At the r2SCAN+rVV10 level, a Pt atom occupying a Ni lattice site in ZnCuNiZr (space group F-43m, cubic) (site fraction 1/8) shows a N(E) within ~0.4 eV of E_F of 0.634 states/eV per atom.
According to r2SCAN+D3(BJ)+SOC, the neutral Ga self-interstitial in Al2GaAu3 (space group P21/m, monoclinic) (24-atom supercell) has a N(E) within ~0.4 eV of E_F of 0.212 states/eV per atom.
According to GGA-PBEsol, a neutral Zn-on-Sc antisite defect in Zn5ScMg4 (space group P4/mmm, tetragonal) (40-atom supercell) has a N(E) within ~0.4 eV of E_F of 0.379 states/eV per atom.
According to HISS, a Mn atom occupying a Mg lattice site in Ga2Ru3Mg3B (space group P31m, trigonal) (site fraction 1/9) has a N(E) within ~0.4 eV of E_F of 0.258 states/eV per atom, a spin polarization around the Fermi energy of 5.03 %, a total spin moment per cell of 4.569 μ_B and a largest atomic spin magnetic moment of 4.196 μ_B.
According to GGA-PBEsol, AlFe3 (space group Fm-3m, cubic) has a N(E) within ~0.4 eV of E_F of 1.050 states/eV per atom, a spin polarization around the Fermi energy of -17.68 % and a largest atomic spin magnetic moment of 2.343 μ_B. Experimentally, it has an ordered moment of 1.46 μB (D03, for Fe, Fe1 site).
According to HSE06, a Si atom occupying a C lattice site (next to 3 Ti and 3 Zr) in VTi2Zr2C5 (space group R-3m, rhombohedral) (site fraction 1/20) has a N(E) within ~0.4 eV of E_F of 0.186 states/eV per atom.
According to r2SCAN+D3(BJ), a Te atom occupying a Pt lattice site in 1T-PtSe2 (site fraction 1/9) has a N(E) within ~0.4 eV of E_F of 0.206 states/eV per atom.
According to GGA-PBEsol, an Au atom occupying a vanadium lattice site in D022 Al3V (space group I4/mmm, tetragonal) (11.1% Au substitution) has a N(E) within ~0.4 eV of E_F of 0.370 states/eV per atom.
According to HSE06, ScZrSnC (space group P-6m2) has a N(E) within ~0.4 eV of E_F of 0.295 states/eV per atom.
At the r²SCAN level, Nb substituting for Si in fluorite-type CoSi2 (space group Fm-3m) (1 in 16) shows a N(E) within ~0.4 eV of E_F of 0.367 states/eV per atom.
According to MS-PBEl, a neutral Sb vacancy in Sc4SbS2 (space group P21/m) (28-atom cell) has a N(E) within ~0.4 eV of E_F of 0.620 states/eV per atom.
According to HSE06, the neutral Ca self-interstitial in Cu2MgCaP2 (space group P-3m1, trigonal) (24-atom supercell) has a N(E) within ~0.4 eV of E_F of 0.203 states/eV per atom.
According to GGA-PBEsol, NiCo10Fe (space group Pmm2, orthorhombic) has a N(E) within ~0.4 eV of E_F of 1.063 states/eV per atom, a spin polarization around the Fermi energy of -40.51 % and a largest atomic spin magnetic moment of 2.392 μ_B.
According to GGA-PBEsol, a neutral Co-on-Pt antisite defect (site 1 of 5) in Pt14CoV (space group P4/mmm, tetragonal) (32-atom supercell) has a N(E) within ~0.4 eV of E_F of 1.240 states/eV per atom, a spin polarization around the Fermi energy of -15.51 %, a total spin moment per cell of 9.949 μ_B and a largest atomic spin magnetic moment of 2.092 μ_B.
At the HSE06 level, a neutral Ge monovacancy in AuNaGe (space group Imm2, orthorhombic) (24-atom supercell) shows a N(E) within ~0.4 eV of E_F of 0.253 states/eV per atom.
At the GGA-PBEsol level, TaC (space group P63/mmc, hexagonal) shows a N(E) within ~0.4 eV of E_F of 0.432 states/eV per atom.
At the LDA level, Ta (space group Fd-3m, cubic) shows a N(E) within ~0.4 eV of E_F of 0.979 states/eV per atom.
According to GGA-PBEsol, Ni4GeSi (space group P4mm, tetragonal) has a N(E) within ~0.4 eV of E_F of 0.309 states/eV per atom.
According to HSE06, N substituting for O (next to 2 Ta) in Ba3ScTa2O9 (space group P-3m1) (1 in 18) has a N(E) within ~0.4 eV of E_F of 0.142 states/eV per atom.
At the TM level, Au substituting for Co in TaCoCuAl (space group P4mm) (1 in 8) shows a N(E) within ~0.4 eV of E_F of 0.641 states/eV per atom.
According to HSE06, Ni substituting for Pt in PtTe2 (space group P-3m1) (1 in 9) has a N(E) within ~0.4 eV of E_F of 0.303 states/eV per atom.
At the LDA level, Hf2TaIr5 (space group Pbam) shows a N(E) within ~0.4 eV of E_F of 0.482 states/eV per atom.
According to HSE06, a vanadium atom occupying a Re lattice site in double perovskite ReCaBa2O6 (space group I4/m, tetragonal) (site fraction 1/4) has a N(E) within ~0.4 eV of E_F of 0.294 states/eV per atom.
At the r2SCAN+SOC level, a neutral Mo monovacancy in AlMoTi2 (space group P4/mmm, tetragonal) (32-atom supercell) shows a N(E) within ~0.4 eV of E_F of 0.728 states/eV per atom.